DFT results

orthorhombic Sr₄SiGeO₈ (space group F222); hybrid DFT (HSE06); average electron effective mass 0.42 m_e
triclinic MgCdZnSe₂S (space group P1); HISS; hole effective mass (harmonic mean over directions) 0.424 m_e; alloy formation enthalpy from the Cm parent compounds MgCdZnSe₃ and MgCdZnS₃ 0.490 meV atom⁻¹
orthorhombic HfRhPdAg (space group Pmmm); optPBE-vdW; lowest ω_opt(Γ) (< 0 if imaginary) 96.32 cm⁻¹
monoclinic TiAg₂In (space group P2/m); vdW-DF; theoretical band gap Eg 0.00 eV
rhombohedral BaSrF₂ (space group R3̄m), +3% isotropic strain within the (0001) plane; HSE12s; strain energy 10.41 meV atom⁻¹; mean biaxial stress (tension positive) 1.881 GPa
trigonal Cd₆S₃Se₂Te (space group P31m); DFT (PBEsol); bulk modulus 53 GPa
tetragonal YPd₆Ga (space group P4/mmm); DFT (PBEsol) (remark: without LO-TO splitting); highest phonon wavenumber at q = 0 (without LO–TO splitting) 215 cm⁻¹
MgSrF2 (space group R-3m); DFT (PBEsol) (remark: without LO-TO splitting); highest phonon wavenumber at q = 0 (without LO–TO splitting) 306 cm⁻¹
orthorhombic CaPb₄S₅ (space group Immm); r²SCAN+rVV10; V/N 25.6 Å^3/atom
trigonal LaHfSbO₆ (space group P312); DFT (PBEsol); V/N 14.3 Å^3/atom
triclinic BaAuO₄ (space group P1̄), lattice parameters set to BaCuO₄ values; DFT (PBEsol); lowest ω_opt(Γ) (< 0 if imaginary) 69.36 cm⁻¹
rhombohedral Ga₃AlP₄ (space group R3m), -1.6% strain applied along the [0001] axis; DFT (r2SCAN); V/N 20.1 Å^3/atom